Computed values

We ran evGW0 from r²SCAN on 3R-MoS2 and found that its minimum vertical QP gap in eigenvalue-only self-consistent GW with fixed W (evGW0) is 2.16 eV.
We ran r²SCAN+U on SrCoO2F in P-1, #2 (no spin) and found that its cell volume per atom is 12.7 Å³/atom.
When ZrSbF7 in Cmme is calculated with HSE, the calculated bandgap is 5.01 eV.
When Ni7O8 in Cmmm is calculated with r²SCAN+U, the magnetization M is 0.00 Bohr magnetons per atom.